Computed values

Formula & Space group & Case & Method & Remark & Result & experiment \\
\hline
B2 iron monoaluminide & - & (001) biaxial strain, ε = -1.2% & PBE & - & density 5.860 g/cm³; mean distance to the nearest neighbour 2.480 Å; shortest distance from Al to its first shell of neighbours 2.480 Å; longest distance from Al to its first shell of neighbours 2.480 Å; strain normal to the (001) plane 1.305 % & unstrained FeAl (Pm-3m): density 5.56 g/cm³ \\
Ni$_2$Cu$_3$Al & Pm, monoclinic & (001) biaxial strain, ε = -1.2% & PBE & - & longest distance from Ni to its first shell of neighbours 2.633 Å; strain normal to the (001) plane 0.843 % & - \\
B2 AuZn & Pm-3m, cubic & - & PBEsol & doubtful & energy relative to the P63/mmc structure -100.6 meV/atom & - \\
Li$_4$AgCl$_5$ & R-3m, rhombohedral & +1% [11-20] uniaxial strain & PET-OMAD-S (machine-learned potential) & - & energy relative to the unstrained cell 0.233 meV/atom; uniaxial stress, positive in tension 0.431 GPa & - \\
Ga2Al3P2As3 & R3m & +3% uniaxial strain along [1-100] & PBEsol & - & mean electron effective mass 0.13 m_e & - \\
PbGeO$_4$ & Pmn2$_1$, orthorhombic & - & WC & doubtful: it includes the strain energy of another functional's geometry & formation energy -1.23 eV/atom & - \\
Sr$_2$TiRuO$_6$ & I4/m, tetragonal & - & MACE-MPA-0 (machine-learned potential) & - & volume 12.5 Å³/atom & - \\
Zn$_3$Mg$_3$N$_4$ & P2/m, monoclinic & - & PET-OMat-S (machine-learned potential) & - & lowest optical phonon at the zone centre (negative if imaginary) 29.66 cm⁻¹ & - \\